Simulation summary

1. Cu₂InS₄Tl (space group I-4): DFT-PBE volume 22 Å^3/atom